{"formula": "MnFe₃In₄O₁₂", "sg": "No. 59", "xc": "r2SCAN+U", "G [GPa]": 74, "E-modulus [GPa]": 197}
{"formula": "Mg₃TcRuIn₅", "sg": "No. 63", "case": "spin polarisation off", "xc": "DFT (r2SCAN)", "V/N [Å^3/atom]": 22.3}
{"formula": "CuBS₂", "sg": "No. 115", "xc": "DFT (r2SCAN)", "crystal density [g/cm^3]": 4.07, "energy relative to competing phases [meV/atom]": 95, "cohesive energy (E_coh) [eV per atom]": 4.35}
{"formula": "AgMg₂F₆", "sg": "No. 136", "xc": "hybrid DFT (HSE06)", "calculated smallest direct gap [eV]": 2.62, "crystal density [g/cm^3]": 4.11, "energy relative to competing phases [meV/atom]": 47}
{"formula": "Ni₂FeF₇", "sg": "No. 20", "xc": "r2SCAN+U", "crystal density [g/cm^3]": 4.50, "energy relative to competing phases [meV/atom]": 31}
{"formula": "TiNi", "sg": "No. 157", "xc": "DFT (r2SCAN)", "crystal density [g/cm^3]": 6.64, "energy relative to competing phases [meV/atom]": 28, "cohesive energy (E_coh) [eV per atom]": 5.04, "total DOS at the Fermi energy [per eV per atom]": 0.72, "experiment": "TiNi (austenite, Pm-3m): density = 6.45 g/cm³"}
{"formula": "Ge₂NbO₆", "sg": "No. 12", "xc": "DFT (r2SCAN)", "enthalpy of formation [eV per atom]": -2.14}
{"formula": "Cd₃SnP₂S₂", "sg": "No. 115", "xc": "r2SCAN+rVV10", "calculated smallest direct gap [eV]": 0.70}
{"formula": "Co₆Ni₄Pd₃Cu₁₁", "sg": "No. 10", "xc": "DFT (r2SCAN)", "enthalpy of formation [eV per atom]": 0.00}
{"formula": "SrMnF₆", "sg": "No. 148", "xc": "r2SCAN+U", "crystal density [g/cm^3]": 3.67, "energy relative to competing phases [meV/atom]": 30, "experiment": "SrMnF6 (BaGeF6 type, R-3m): density = 4.43 g/cm³ (powder, X-ray density)"}
{"formula": "B-Ta₂O₅", "sg": "No. 15", "xc": "r2SCAN+rVV10", "G [GPa]": 79, "E-modulus [GPa]": 199, "experiment": "Ta2O5 (phase not stated): shear modulus = 58 GPa (effective C44 of textured sputtered film, surface acoustic waves), Young's modulus = 144 GPa (film, dual ion beam sputtered, after annealing)"}
{"formula": "SnVO₂", "sg": "No. 63", "xc": "r2SCAN+U+rVV10", "remark": "the magnetic order is undecided", "largest atomic magnetic moment [μB]": 1.32, "magnetisation μ_0M [T]": 0.00, "absolute value of the spin polarization at E_F [%]": 0.00, "ferromagnetic stabilization energy relative to the lowest competing magnetic order [meV per magnetic atom]": -2}